Computed values

1. CuMo8 (I4/mmm, no. 139), same cell size and shape as TiMo8: r²SCAN mean distance to the nearest neighbour 2.711 Å, mean distance from the Cu site to its 8 nearest neighbours 2.741 Å
2. Cr2Ni2AgAu3 (Fmmm, no. 69), same cell size and shape as Cr2Pd2AgAu3: r²SCAN mean distance to the nearest neighbour 2.830 Å, mean distance from the Ni site to its 12 nearest neighbours 2.838 Å
3. Nb2Co2GaAs (I-42d), on the lattice of Nb2Co2GaSb: HSE mean distance to the nearest neighbour 2.480 Å, mean distance from the As site to its 4 nearest neighbours 2.459 Å
4. VCrB2 (Amm2), +2.25% biaxial strain in the (001) plane, other dimensions held: r²SCAN mean distance to the nearest neighbour 2.016 Å, shortest distance from Cr to its first shell of neighbours 2.229 Å, longest distance from Cr to its first shell of neighbours 2.299 Å
5. monoclinic aluminum niobate (C2/m, no. 12), +1.5% strain along [010], no Poisson relaxation: HSE mean distance to the nearest neighbour 1.861 Å, shortest distance from Nb to its first shell of neighbours 1.781 Å, longest distance from Nb to its first shell of neighbours 2.305 Å
6. Nb2Sn3S10 (C2/m), +1.5% shear strain between [010] and [100]: r2SCAN+D3(BJ) mean distance to the nearest neighbour 2.441 Å, shortest distance from Nb to its first shell of neighbours 2.308 Å, longest distance from Nb to its first shell of neighbours 2.669 Å
7. CoIn3 (P42/mnm), +2.25% uniaxial strain along [110], other dimensions held: r²SCAN mean distance to the nearest neighbour 2.612 Å, shortest distance from Co to its first shell of neighbours 2.589 Å, longest distance from Co to its first shell of neighbours 3.026 Å
8. Pb2CdSnSe4 (P3m1, no. 156), same cell size and shape as Pb2CdZnSe4: HSE mean distance to the nearest neighbour 2.722 Å, mean distance from the Sn site to its 4 nearest neighbours 2.828 Å